First-principles data

SrMg2O3 [Immm] / DFT (LDA) / calculated band gap 3.3 eV
rhombohedral barium bismuthate, Sn-for-Bi substitution (Sn_Bi) (site 1 of 2), 1 of 6 replaced / DFT-PBEsol / density of states within about 0.4 eV of the Fermi level 0.118 states/eV per atom
monoclinic Sn4CuAu2 [C2/m], neutral Cu on the Sn site (Cu_Sn) (5-fold site), 28-atom supercell / r²SCAN+SOC / density of states within about 0.4 eV of the Fermi level 0.375 states/eV per atom
monoclinic Al8Cu2AgNi3 [Pm] / mBEEF (remark: doubtful: it includes the strain energy of another functional's geometry) / energy of formation -0.3 eV/atom
monoclinic Zr6C5 [C2/m], neutral B interstitial defect (B_i), 33-atom supercell / DFT (LDA) / density of states within about 0.4 eV of the Fermi level 0.291 states/eV per atom
orthorhombic Ni2TiHf2 [Immm], (001) facet, slab thickness = 8.4 Å / DFT-r2SCAN / mean distance to the nearest neighbour 2.475 Å / distance between the film's outermost nuclei 7.097 Å / shortest distance between two atoms 2.372 Å
α-silver gallium oxide [R-3m] / DFT-HSE06 / calculated widest gap near the Fermi level 2.036 eV / calculated gap between filled and empty levels 2.036 eV; vs expt.: band gap 2.38 eV (α, delafossite)
TaW2 [C2/m], (001) surface, 6.1 Å film / DFT-PBEsol / surface energy 3.7 J/m2